Computed values

[DFT-HSE06] AlAs, aluminum vacancies, net charge -3 e (remark: a lower structure may have been missed; this charge state may not be the stable one): vacancy–As distance (4 nearest As atoms) = 2.25 Å